First-principles data

gaseous MnCp(CO)(SMe2), name: carbonyl(cyclopentadienyl)(dimethyl sulfide)manganese
functional: r2SCAN-D4//ωB97X-D3(BJ)
remark: the singlet is spin-contaminated, so the true gap is probably about twice this
singlet–triplet electronic energy gap (ES − ET): 0.20 eV

amorphous InGaZnO_x (In/Ga/Zn molar ratio 1/4/1), Ga atom (bonded to 4 O at 1.80 to 1.89 Å), no defects, quench #6
functional: HSE06 on r2SCAN geometries
remark: such values missed their lab check; a learned potential made the glass; the sign means little, as η is near 1
⁷¹Ga quadrupolar coupling constant C_Q: -11.7 MHz

N on O's site near the interface of SiO2 on the polar faces of GaN, 6.0 Å into the amorphous SiO2 from interface 2, the N face, (000-1), of GaN against SiO2, at a site bonded to 2 Si, Fermi level at the VBM of GaN, against N2 molecules and O2 molecules
functional: HISS
remark: one site in one model; not checked against measurements
formation energy of the defect with charge q = +1: 4.49 eV
formation energy of the defect with charge q = 0: 5.31 eV
formation energy of the defect with charge q = -1: 8.68 eV

gaseous SnCl2(NEtMe), name: dichloro(ethylmethylamido)tin
functional: binary-encounter-Bethe (BEB) theory on G0W0 levels//ωB97X-D3(BJ)
remark: this method missed its lab check
maximum total EI cross section: 22.6 Å²